DFT results

At the r²SCAN+rVV10 level, Fe3Ni3Pt8In2 (Fmm2) (remark: doubtful: it includes the strain energy of another functional's geometry) shows a formation energy of -0.33 eV per atom.

At the SCAN+rVV10 level, ScPd6PbGe (P-6) shows a formation energy of -0.52 eV per atom.

At the DFT-PBEsol level, ScPt5Zn4 (P4/mmm) shows a formation energy of -0.69 eV per atom.

At the DFT (LDA) level, InAlGaN3 (Pmn21) (remark: doubtful: it includes the strain energy of another functional's geometry) shows a formation energy of -1.02 eV per atom.

At the DFT (LDA) level, Li12As2BiP (Imm2) shows a formation energy of -0.69 eV per atom.

According to mBEEF, 6H-BaRuO3 (P63/mmc) (remark: doubtful: it includes the strain energy of another functional's geometry) has a formation energy of -2.02 eV per atom.

At the rev-vdW-DF2 level, 4Ha-TaSe2 (remark: doubtful: it includes the strain energy of another functional's geometry) shows a formation energy of -0.81 eV per atom.

According to rev-vdW-DF2, ordered Sc2S2.5Se0.5 (C2/m) (remark: doubtful: it includes the strain energy of another functional's geometry) has a formation energy of -1.99 eV per atom.